DFT results

Crystal & Symmetry & System & Theory & Remark & Highest zone-center phonon [cm-1] \\
\hline
Ta4NiCo & No. 97 & +0.5% uniaxial strain parallel to [001] & HSE06 & without LO-TO splitting & 334 \\
C2INO & No. 2 & - & r2SCAN+D3(BJ) & without LO-TO splitting & 2277 \\